Calculated properties

[harmonic transition-state theory on rev-vdW-DF2] reaction Al(Me-amd)* → Al* + Me-amd* on Al/Ir-terminated IrAl(110), Me-amd: N,N'-dimethylacetamidinate (remark: this method missed its lab check on barriers; the saddle has no imaginary mode on a rigid slab; DFT didn't follow the whole path): log10 k_fwd (s⁻¹) at 200 °C = -2.8, log10 k_fwd (s⁻¹) at 300 °C = -0.5, log10 k_fwd (s⁻¹) at 400 °C = 1.1, 300 °C reverse rate constant per site at unit coverages, log10(k/s⁻¹) = 10.0
[r2SCAN] V substituting for Ta in amorphous Ta₄N₅, unweighted average over sites (remark: not checked against measurements; a learned potential made the glass; sites were chosen for an easy hop of the host's atom): Em into a neighbouring V_Ta = 0.58 eV
[ωB97M-V/SMD//B3LYP-D4 with 12 explicit outer waters] exchange reaction H₂O₂ + [MoO₃(OH)]⁻ ⇌ H₂O + [MoO₂(O₂)(OH)]⁻ in aq. solution, ligand, in any protonation state: peroxide (remark: not checked against measurements, and ωB97M-V/SMD's mean absolute error on binding constants is 1.8 log units): log Keq at 25 °C = 3.0, ΔG°_rxn(25 °C) = -17.1 kJ/mol
[r²SCAN+rVV10] sphalerite-structure ZnO:Cd (8.33 at.% of cations), fully relaxed Zn₄₄Cd₄O₄₈ supercell, one special quasi-random structure (remark: not checked against measurements): ΔE vs. wurtzite (B4) = 17.5 meV per formula unit
[PBE0-D3(BJ)//ωB97X-D3(BJ)] gaseous WHF2⁻, triplet, anion of: difluorohydridotungsten (remark: the singlet is spin-contaminated, so the true gap may differ much; a ground state's spin is unsure): singlet–triplet electronic energy gap (ES − ET) = 0.08 eV
[optB88-vdW//r²SCAN+rVV10] amorphous MoO3 with 4.1 OH per nm² (a model of molybdenum's native oxide), inhibitor layer of (dimethylamino)trimethylsilane (bound by SiMe3(NMe2) + H* → SiC3H9* + C2H7N), 1.46 nm² cell (remark: r2SCAN+rVV10 missed its lab check on layers' densities and losses; one patch of a glass that a learned potential made): ΔE_rxn per added molecule, 0 → 0.7 nm⁻² = -1.31 eV, ΔE_rxn per added molecule, 0.7 → 1.4 nm⁻² = -1.01 eV, ΔE_rxn per added molecule, 1.4 → 2 nm⁻² = -0.90 eV, ΔE_rxn per added molecule, 2 → 2.7 nm⁻² = -0.89 eV, ΔE_rxn per added molecule, 2.7 → 3.4 nm⁻² = -0.44 eV
[r2SCAN] LiTaO3 (space group R3c), LiNbO3-type structure, in tension along [10-10], other stresses relaxed: [-12-10] lateral strain at a longitudinal tensile strain of 1% = -0.1 %, [-12-10] lateral strain at a longitudinal tensile strain of 2.5% = -0.3 %, [-12-10] lateral strain at a longitudinal tensile strain of 5% = -0.6 %, [-12-10] lateral strain at a longitudinal tensile strain of 7.5% = -0.9 %, [-12-10] lateral strain at a longitudinal tensile strain of 8.8% = -1.0 %, [-12-10] lateral strain at a longitudinal tensile strain of 9.5% = -0.9 %
[PBEsol] t-ZrO₂ (space group P42/nmc) with 6.25% Mo on the cation sublattice and 3.12% compensating cation vacancies per cation site, fully relaxed Zr₂₉Mo₂O₆₄ supercell, one special quasi-random structure (remark: not checked against measurements): short lattice constant of the pseudocubic cell = 5.070 angstrom, intermediate pseudocubic lattice parameter = 5.088 angstrom, long-axis lattice parameter of the pseudocubic cell = 5.194 angstrom